First-principles data

Task: estimate the PBEsol on rescaled r2SCAN geometries result for decohesion at a (001) layer of vanadium atoms substituting for molybdenum in MoSi2 (molybdenum silicide) [I4/mmm] (C11b structure, 2.44 V per nm² or 1 per 4 primitive cells of the plane, charge-neutral cell, cleaved between atomic planes 1.33 Å apart, Si-terminated on both sides) (remark: not checked against measurements; may be of another magnetic state).
Answer: E_seg per V atom (bulk → relaxed cleavage surface, negative values weaken cohesion) -0.09 eV, change in relaxed work of separation ΔW_sep/W_sep,0 relative to the pure crystal -0.7 % and energy per unit cross-sectional area to cleave into two relaxed surfaces 5.24 J/m²